| Crystal | Symmetry | Theory | Calculated band gap [eV] |
|---|---|---|---|
| K2MnUTe4 | P2/m | HSE06 | 1.16 |
| C₉H₈ClN₉O₆ | P1̄ | HSE06 | 2.54 |
| TiHf₂N₃ | I4/mmm | r2SCAN | 0.00 |
| UPdS₄ | P2/m | HSE06 | 0.00 |
| Cs4TlNp3O12 | I4/mmm | r²SCAN+U | 1.42 |
| NpPbAg₂Cl₈ | P1̄ | r²SCAN+U | 1.22 |
| C₈H₈CuN₁₀O₄ | P2₁/c | r²SCAN+rVV10 | 1.88 |
| VBaNa₂Se₄ | I4̄2m | HSE06 | 1.25 |
| Rb₃B₁₂H₁₂I | R3̄m | r2SCAN | 5.20 |
| C₂₃H₁₃Cl₂NO | P1̄ | HSE06 | 2.25 |
| Ba5O(PO4)3 | P63/m | HSE06 | 3.10 |
| Rb2Cu3PdF12 | R-3m | HSE06 | 3.15 |
| Na2Ca3PaSe6 | C2/m | r²SCAN+rVV10 | 0.95 |
| Cu₄Pd₄Ba₃ | I4̄3m | r2SCAN | 0.00 |
| MnNi₃Li₃O₈ | P1̄ | r²SCAN+U | 0.65 |
| PdPtZn | I4mm | r2SCAN | 0.00 |
| Ca₂SiSe₄ | P2₁/m | HSE06 | 2.78 |
| ZnAu₄Mg₂ | C2/m | r2SCAN | 0.00 |
| RuMgGe | Pnma | r2SCAN | 0.00 |
| CsZn5Cl11 | C2/m | HSE06 | 5.30 |
| AlMgNaCl₆ | P3̄1c | HSE06 | 6.45 |
| NbOICl₂ | C2 | HSE06 | 2.12 |
| C₁₃H₁₀Cl₅NO | P1̄ | HSE06 | 4.31 |
| AlIn₂La₉ | P4/mmm | r2SCAN | 0.00 |
| Rb3FeBr5 | Ibam | r²SCAN+U+rVV10 | 2.89 |
| Cr3B7O13Cl | F-43c | HSE06 | 4.60 |
| BaPdO3 | P63mc | HSE06 | 3.32 |
| Sr2CuO2Se | P4/mmm | r2SCAN | 0.38 |
| Zn₃B₇O₁₃F boracite | - | HSE06 | 6.37 |
| Li7NpO6 | R3 | HSE06 | 3.30 |
| Al₂Zn₂S₅ | P2₁ | HSE06 | 4.27 |
| C₈H₁₀N₄Se₂ | C2/c | HSE06 | 2.97 |